Calculated properties

compound, symmetry, case, method, remark, result
monoclinic La₃IrPt₂, C2/m, -, optB88-vdW, -, density of states within about 0.4 eV of the Fermi level 0.616 states/eV per atom
orthorhombic LaPd₄Ga, Cmmm, "Sn_Ga, 25% Sn", HSE, -, density of states within about 0.4 eV of the Fermi level 0.306 states/eV per atom
D03-ordered Fe₃Al, -, "Ga_Fe (next to 8 Fe), 16.7% Ga", LAK, "doubtful: the cells may differ in a second way, such as a distortion that only some of them made, so their differences needn't come from the stated change", density of states within about 0.4 eV of the Fermi level 0.497 states/eV per atom; spin polarisation near the Fermi level -46.00 %; net spin moment of the cell 12.99 μB; largest spin moment on one atom 2.874 μB
monoclinic Pt₅Ag₃, Cm, "Oᵢ×, 32-atom cell", r²SCAN, -, density of states within about 0.4 eV of the Fermi level 0.675 states/eV per atom